pristine Ru(0001), surface Ru atom (bonded to 9 Ru, and to N and Si of the adsorbate; level with the adsorbate-free surface's top heavy atom) beside reacted SiH3(NEt2) (split into C4H10NSi (on Ru) and 3 × H (on Ru)), coverage 0.99 per nm²; r2SCAN on r2SCAN+rVV10 geometries (remark: other products may be lower); initial-state Bader charge of Ru (no core hole) 0.14 e; Bader charge of Ru with the core hole (hole charge included) -0.16 e
bare RuAl (110) substrate, surface Ru atom (bonded to H, 6 Al and 4 Ru, and to C of the adsorbate; 0.1 Å above the adsorbate-free surface's top heavy atom; one of 2 alike) beside intact adsorbed (2,4-dimethylpentadienyl)(ethylcyclopentadienyl)ruthenium, coverage 1.00 per nm²; r2SCAN on r2SCAN+rVV10 geometries (remark: partly dissociated, with a bond stretched by over 18%); initial-state Bader charge of Ru (no core hole) -1.69 e; Bader charge of Ru with the core hole (hole charge included) -1.53 e